First-principles data

## 4H-SiC (P63mc), In on C's site, 4H polytype, hexagonal (h) C site, charge +1, 2 unpaired electrons
DFT-HSE06 results
remark: its small supercell probably lowers the symmetry; from a small supercell, whose images affect the defect strongly
distance between In and its nearest Si neighbour: 2.27 Å
radial force constant of the shortest In–Si pair: 17.5 eV/Å²
indium–silicon separation for the 2nd through 4th closest neighboring silicon atoms: 2.32 Å
In–Si stretching force constant for the 2nd to 4th nearest Si atoms: 12.9 eV/Å²